At the PET-OMAD-S (machine-learned potential) level, Ni2PAs [P-6m2] (+1% biaxial strain in the (0001) plane) shows a strain energy per atom of 1.945 meV/atom and an average in-plane stress (tensile positive) of 2.347 GPa. According to SevenNet-l3i5 (machine-learned potential), Pt5HgP [P4/mmm, No. 123] ((001)-plane biaxial strain: +2.4%) has a strain energy per atom of 14.12 meV/atom and an average in-plane stress (tensile positive) of 5.513 GPa. According to PET-OMat-S (machine-learned potential), MnPt5Ni6 [P4/mmm, No. 123] ((001)-plane biaxial strain: -2%) has a strain energy per atom of 8.408 meV/atom and an average in-plane stress (tensile positive) of -5.357 GPa. According to SevenNet-0 (machine-learned potential), TaWCo6 [P4/mmm, No. 123] (-3.6% biaxial strain parallel to (001), zero out-of-plane strain) has a strain energy per atom of 62.99 meV/atom and an average in-plane stress (tensile positive) of -26.26 GPa. According to rev-vdW-DF2, Ge2BiSb3Te8 [Pm, No. 6] ((001)-plane biaxial strain: -2%) has a strain energy per atom of 5.724 meV/atom and an average in-plane stress (tensile positive) of -1.461 GPa. At the PET-OMAD-S (machine-learned potential) level, MgCd2ZnTe4 [Cm, No. 8] ((001)-plane biaxial strain: -1%) shows a strain energy per atom of 1.068 meV/atom and an average in-plane stress (tensile positive) of -0.532 GPa. At the DFT-PBEsol level, WMoO6 [Pmm2] (+1.12% shear strain between [010] and [100]) shows a strain energy per atom of 0.381 meV/atom and a shear component of the stress tensor of 0.774 GPa. At the PET-MAD-S 1.6 (machine-learned potential) level, Sn3S2Se [P-3m1] (+1% uniaxial strain along [11-20], other dimensions held) shows a strain energy per atom of 0.740 meV/atom and a uniaxial normal stress (compression negative) of 0.894 GPa.